DFT results

| Crystal | Space group | Theory | Lowest zone-center optical phonon frequency (negative if imaginary) [1/cm] |
|---|---|---|---|
| tetragonal ZnHg$_{2}$Mg$_{2}$S$_{5}$ | I-4m2 | DFT-PBEsol | 27.14 |